Sr$_{2}$AuSb [Fm-3m], p-type transport by HSE06 with spin–orbit coupling => 900 K Seebeck coefficient when doped to 1e+18 carriers per cubic centimeter 212 uV/K, 900 K Seebeck coefficient when doped to 1e+19 carriers per cubic centimeter 412 uV/K, 900 K Seebeck coefficient when doped to 1e+20 carriers per cubic centimeter 249 uV/K, 900 K Seebeck coefficient when doped to 1e+21 carriers per cubic centimeter 107 uV/K
Ca$_{2}$AsPO$_{7}$ [Cm], free carriers (electrons) by HSE06 with spin–orbit coupling => 900 K Seebeck coefficient when doped to 1e+18 carriers per cubic centimeter -560 uV/K, 900 K Seebeck coefficient when doped to 1e+19 carriers per cubic centimeter -364 uV/K, 900 K Seebeck coefficient when doped to 1e+20 carriers per cubic centimeter -178 uV/K
Cs2LiPO4 [Cmc21], holes by HSE06 with spin–orbit coupling (remark: The holes are so heavy that they may hop rather than move in bands, which the calculation assumes) => 900 K Seebeck coefficient when doped to 1e+18 carriers per cubic centimeter 855 uV/K, 900 K Seebeck coefficient when doped to 1e+19 carriers per cubic centimeter 657 uV/K, 900 K Seebeck coefficient when doped to 1e+20 carriers per cubic centimeter 459 uV/K, 900 K Seebeck coefficient when doped to 1e+21 carriers per cubic centimeter 261 uV/K
CuScOSe [P4/nmm], holes by r²SCAN with spin–orbit coupling => 900 K Seebeck coefficient when doped to 1e+18 carriers per cubic centimeter 752 uV/K, 900 K Seebeck coefficient when doped to 1e+19 carriers per cubic centimeter 562 uV/K, 900 K Seebeck coefficient when doped to 1e+20 carriers per cubic centimeter 365 uV/K, 900 K Seebeck coefficient when doped to 1e+21 carriers per cubic centimeter 174 uV/K